Simulation summary

the gas-phase reaction Al(N(CH3)2)2(acac) → Al(CH3C(O)CHC(CH2)O)(N(CH3)2) + HN(CH3)2 (acac: acetylacetonate) was studied in ωB97M-V//PBE0-D3(BJ) (remark: not checked against measurements), where its ΔHr(T = 298 K) equals 179.6 kJ/mol.

Within r2SCAN-D4//PBE0-D3(BJ), the gas-phase reaction Zn(iPr)2 → ZnH(iPr) + propene (remark: not checked against measurements) is found to have a 298 K reaction enthalpy of 85.7 kJ/mol.

Within PBE0-D3(BJ)//ωB97X-D3(BJ), the gas-phase protolysis Rh(EtCp)(CO)2 + HI → RhI(CO)2 + EtCpH (EtCpH: 1-ethylcyclopentadiene) (remark: the same calculation in ωB97M-V missed its lab check on transition metals' reaction enthalpies) is found to have a ΔHr(T = 298 K) of 65.8 kJ/mol.

the gas-phase reaction Ir(CH2CHCHCH2)Cp → IrCp + CH2CHCHCH2 was studied in rev-vdW-DF2//PBE0-D3(BJ) (remark: not checked against measurements), where its ΔHr(T = 298 K) equals 447.6 kJ/mol.

the gas-phase reaction W(O)HCl3 → WOCl2 + HCl was studied in CCSD(T)//PBE0-D3(BJ) (remark: not checked against measurements; a ground state's spin is unsure), where its 298 K reaction enthalpy equals 148.6 kJ/mol.

Within ωB97M-V//PBE0-D3(BJ), the gas-phase reaction CH3CHCHCCH → CH3CHCCCH + H (remark: not checked against measurements) is found to have a ΔHr(T = 298 K) of 425.2 kJ/mol.

the gas-phase reaction Zn(nPr)Cl → ZnHCl + propene was studied in PBE0-D3(BJ) (remark: not checked against measurements), where its 298 K reaction enthalpy equals 109.5 kJ/mol and its ΔrS(298 K, 1 bar) equals 145 J/(mol K).

the gas-phase reaction Bi(NMe2)3 + NH3 → Bi(NH2)(NMe2)2 + HNMe2 was studied in r2SCAN-D4//PBE0-D3(BJ) (remark: not checked against measurements), where its 298 K reaction enthalpy equals 3.4 kJ/mol.

the gas-phase reaction cyclo[CH2CH2CH2CH2CHCH] → cyclo[CH2CH2CH2CHCHCH] + H was studied in PBE0-D3(BJ) (remark: not checked against measurements), where its ΔHr(T = 298 K) equals 330.3 kJ/mol and its entropy change of the reaction at 298 K and 1 bar equals 120 J/(mol K).

the gas-phase reaction Ge(OtBu)4 + NH3 → Ge(NH2)(OtBu)3 + tBuOH was studied in PBE0-D3(BJ) (remark: not checked against measurements), where its 298 K reaction enthalpy equals 30.1 kJ/mol and its ΔrS(298 K, 1 bar) equals 56 J/(mol K).

the gas-phase reaction CoBr2 + H2 → CoHBr + HBr was studied in ωB97M(2)//PBE0-D3(BJ) (remark: not checked against measurements), where its 298 K reaction enthalpy equals 167.2 kJ/mol.

the gas-phase reaction SiH3CH2CHCH2 → CH2CHCH2 + SiH3 was studied in r2SCAN+rVV10//PBE0-D3(BJ), where its ΔHr(T = 298 K) equals 265.0 kJ/mol.

the reaction ZnCl₂(g) + SiH₂Cl₂(g) → Zn(SiHCl₂)Cl(g) + HCl(g) was studied in PBE0-D3(BJ)//ωB97X-D3(BJ) (remark: not checked against measurements), where its ΔHr(T = 298 K) equals 84.2 kJ/mol.

the gas-phase reaction AlMe2(OiPr) + HF → AlMe2F + iPrOH was studied in ωB97M(2)//PBE0-D3(BJ) (remark: not checked against measurements), where its 298 K reaction enthalpy equals -49.9 kJ/mol.

the gas-phase reaction As(NEt2)3 → AsH(NEt2)2 + EtN=CHMe was studied in CCSD(T)//PBE0-D3(BJ) (remark: not checked against measurements), where its 298 K reaction enthalpy equals 77.1 kJ/mol.

the gas-phase ligand exchange IrF6 + SiH2I2 → IrF5I + SiH2FI was studied in r2SCAN-D4//ωB97X-D3(BJ) (remark: not checked against measurements; strong spin-orbit coupling is left out), where its ΔHr(T = 298 K) equals -121.8 kJ/mol.

Within ωB97M(2)//PBE0-D3(BJ), the gas-phase reaction AlEt3 + HF → AlEt2F + C2H6 is found to have a 298 K reaction enthalpy of -204.0 kJ/mol.

Within r2SCAN+rVV10//PBE0-D3(BJ), the gas-phase reaction SiCl2F2 → SiClF2 + Cl is found to have a ΔHr(T = 298 K) of 471.0 kJ/mol.

Within rev-vdW-DF2//PBE0-D3(BJ), the gas-phase reaction Pt(PF3)4 → Pt(PF3)3 + PF3 (remark: not checked against measurements) is found to have a ΔHr(T = 298 K) of 93.1 kJ/mol.

the gas-phase ligand exchange Cu(acac)2 + AlCl3 → Cu(acac)Cl + Al(acac)Cl2 (acac: acetylacetonate) was studied in PW6B95-D3(BJ)//ωB97X-D3(BJ) (remark: not checked against measurements), where its ΔHr(T = 298 K) equals -121.9 kJ/mol.

the gas-phase abstraction YCl3 + H → YCl2 + HCl was studied in CCSD(T)//ωB97X-D3(BJ) (remark: the same calculation in ωB97M-V missed its lab check on transition metals' reaction enthalpies), where its ΔHr(T = 298 K) equals 84.8 kJ/mol.

Within PW6B95-D3(BJ)//ωB97X-D3(BJ), the gas-phase formation of CoH(CO)₃ and AlH₂(CH₂CHCH₂) from Co(CH₂CHCH₂)(CO)₃ and AlH₃ via ligand exchange (remark: not checked against measurements) is found to have a ΔHr(T = 298 K) of 32.9 kJ/mol.

the gas-phase reaction Mo(MeCp)(CO)(NO) + cyclo[NHSiH2NHSiH2] → MoH(cyclo[NSiH2NHSiH2])(MeCp)(CO)(NO) (second reactant: a molecular model of a silazane ring of two Si; surface modeled: silicon nitride) was studied in PW6B95-D3(BJ)//ωB97X-D3(BJ) (remark: not checked against measurements; a structure keeps a stray imaginary mode), where its ΔHr(T = 298 K) equals -79.7 kJ/mol.

Within ωB97M(2)//PBE0-D3(BJ), the gas-phase reaction GaH2(NEtMe) → GaH + HNEtMe (remark: not checked against measurements) is found to have a 298 K reaction enthalpy of 119.3 kJ/mol.